Computed values

aqueous [Cr(C₃H₄N₂)(OH)(H₂O)₄]²⁺ ion, octahedral, quartet, ligand bound by 1 ring N, protonated at ring N; ligand, in any protonation state: imidazole | B3LYP-D4/C-PCM with 12 explicit outer waters | ⟨r(Cr–N_ring)⟩: 2.039 Å | mean bond length ⟨Cr–OH⟩: 1.925 Å | average Cr–OH₂ bond length: 2.035 Å | number of hydrogen bonds donated to outer-sphere water molecules: 10 | number of hydrogen bonds accepted from outer-sphere water molecules: 3